DFT results

compound	system	theory	remark	energy difference between final and initial states, E$_{f}$ − E$_{i}$ [eV]
silicon dangling bond with two Si neighbors and one O neighbor, near the interface between Si(001) and HfSiO$_{4}$	0.6 Å into the Si from interface 2, the lower (001) face of Si against HfSiO4, total charge 0, reaction: Si-Cl + H2O → Si-OH + HCl	RPBE	one path at one site in one model; not checked against measurements	1.43
Ge_2Si≡Ge• near SiO$_{2}$ on relaxed Si$_{0.25}$Ge$_{0.75}$(001)	0.5 Å into the Si0.25Ge0.75 from interface 2, total charge 0, reaction: Ge• + HCl → Ge-Cl + H	HISS	one path at one site in one model; not checked against measurements	1.14
near-interface Si dangling bond (two C and one O back-bonds) at SiO$_{2}$/3C-SiC(001)	0.8 Å into the 3C-SiC from interface 1, total charge +1, reaction: Si-H + H on an anion → bare Si + H2	r2SCAN meta-GGA	one path at one site in one model; the same calculation in HSE06 missed its lab check	0.06
regular O atom near the interface of amorphous SiO2 on rutile SnO2(101)	0.8 Å into the amorphous SiO2 from interface 1, total charge +1, reaction: O-H → H on another O, sought towards the channel's middle	HISS	one path at one site in one model; not checked against measurements	0.75
O vacancy close to the Ge(001)/HfO$_{2}$ interface	2.4 Å into the amorphous HfO2 from interface 1, the upper (001) face of Ge against HfO2, total charge +1, reaction: H in the O vacancy → the vacancy + H on a nearby anion	HSE06 hybrid DFT	one path at one site in one model; the vacancy has moved by the end; not checked against measurements	-0.58
regular Al-O bonding site near the all-amorphous interface of Al$_{2}$O$_{3}$ on SiO$_{2}$	0.6 Å into the amorphous Al2O3 from interface 1, total charge 0, reaction: among the atoms of Al-O + HF, a step that breaks Al-O, Al-O, Al-F and O-H and forms Al-F, Al-F, O-H and O-H	r²SCAN+rVV10	one path at one site in one model; not checked against measurements	0.47
near-interface V_O, SiO$_{2}$ on Si-strained Si$_{0.75}$Ge$_{0.25}$(001)	0.9 Å into the Si0.75Ge0.25 from interface 1, total charge 0, reaction: among the atoms of Si-Si + NH3, a step that breaks N-H and forms Si-H	HSE06 hybrid DFT	one path at one site in one model; not checked against measurements	-0.34
an O vacancy near the interface of amorphous HfO2 on amorphous SiO2 (model 2)	5.4 Å into the amorphous HfO2 from interface 1, total charge 0, reaction: among the atoms of the O vacancy + H2, a step that breaks Hf-H, Hf-H, Hf-H and Hf-O and forms Hf-H, Hf-H, Hf-O, Hf-H and Hf-O	r²SCAN+rVV10	one path at one site in one model; not checked against measurements	-0.03
a regular Al-O bond near the interface of Al2O3 on Si(001)	1.8 Å into the amorphous Al2O3 from interface 1, the upper (001) face of Si against Al2O3, total charge 0, reaction: Al-O + H2O → Al-OH + H-O	r²SCAN+rVV10	one path at one site in one model; an end point may not be fully relaxed; the path dips below its start; not checked against measurements	-0.39
DB_N (Si–N–Si site) in the vicinity of the SiO$_{2}$-on-Si$_{3}$N$_{4}$ interface	2.8 Å into the amorphous Si3N4 from interface 2, total charge 0, reaction: N-H → bare N + H on a nearby anion	RPBE	one path at one site in one model; not checked against measurements	1.30
a Ga dangling bond (backed by three N) near the interface of SiO2 on the polar faces of GaN	0.7 Å into the GaN from interface 1, the Ga face, (0001), of GaN against SiO2, total charge 0, reaction: Ga-H → bare Ga + H on a nearby anion	r2SCAN meta-GGA	one path at one site in one model; not checked against measurements	1.89
O vacancy near the interface of a-Al$_{2}$O$_{3}$ on ML MoS$_{2}$	6.2 Å into the amorphous Al2O3 from interface 1, total charge 0, reaction: the O vacancy + H2 → 2 H on its cations	HSE06+D3(BJ)	one path at one site in one model; may include a change elsewhere in the stack; not checked against measurements	-2.76
ordinary bond between two As atoms in the near-interface region of Al$_{2}$O$_{3}$ on (001)-oriented, As-terminated GaAs	1.0 Å into the GaAs from interface 1, the upper As-terminated (001) face of GaAs against Al2O3, total charge 0, reaction: among the atoms of As-As + HF, a step that breaks As-H and forms As-H	HSE06 hybrid DFT	one path at one site in one model; not checked against measurements	0.55
a Si dangling bond (backed by two O and one Si) near the interface of SiO2 on Si(110)	1.4 Å into the amorphous SiO2 from interface 1, total charge 0, reaction: among the atoms of Si• + H2S, a step that breaks S-H and forms Si-H	r²SCAN+rVV10	one path at one site in one model; the reactants have a lower arrangement; the products have a lower arrangement; not checked against measurements	-0.19
an O vacancy near the interface of Al2O3 on GaN(0001)	1.1 Å into the amorphous Al2O3 from interface 2, the N face, (000-1), of GaN against Al2O3, total charge +2, reaction: among the atoms of H in the O vacancy + H on a nearby anion, a step that breaks N-H, Al-H, Al-O, Al-H and Al-O and forms N-Al, Al-H, Al-H and O-H	HISS	one path at one site in one model; not checked against measurements	-0.13
an O vacancy near the interface of HfO2 on Si(001)	1.1 Å into the amorphous HfO2 from interface 1, the upper (001) face of Si against HfO2, total charge 0, reaction: the O vacancy + H2 → 2 H on its cations	RPBE	one path at one site in one model; the bonds that change differ from those named; the reactants have a lower arrangement; not checked against measurements	-0.41
N vacancy close to the GaN(0001)/Al$_{2}$SiO$_{5}$ interface	4.1 Å into the GaN from interface 1, the Ga face, (0001), of GaN against Al2SiO5, total charge +1, reaction: the N vacancy + H2 → 2 H on its cations	HSE06 hybrid DFT	one path at one site in one model; the H2 is bound to the site; not checked against measurements	-1.75